DFT results

Crystal  System  Functional  Remark  ⁶⁷Zn NMR quadrupolar coupling parameter C_Q [MHz]  Asymmetry parameter η of the electric field gradient tensor
amorphous InGaZnO4 generated with a cooling rate of 3 K/ps  Zn atom (bonded to 4 O; 3.79 Å from the defect) at an O vacancy holding one H (charge -1; as H on metal; the missing O was bonded to 3 Ga; nearest metals Ga at 1.9 Å, Ga at 2.4 Å, Ga at 2.5 Å, Ga at 2.7 Å and Zn at 3.4 Å)  r2SCAN  such values missed their lab check; a learned potential made the glass; it may ionize in a larger cell; metals trap two of the electrons, and in HSE06 such forms are almost never as stable as charge +1; the sign means little, as η is near 1  -13.5  0.92